Computed values

Crystal & Space group & Theory & Nearest neighbours (H–O) [Å] & Nearest neighbours (H–N) [Å] & Nearest neighbours (C–H) [Å] & Nearest neighbours (C–O) [Å] & Nearest neighbours (C–C) [Å] \\
\hline
triclinic C$_{22}$H$_{32}$N$_{2}$O$_{11}$ & P1, #1 & r2SCAN+rVV10 & 0.97 & 1.03 & 1.08 & 1.22 & 1.39 \\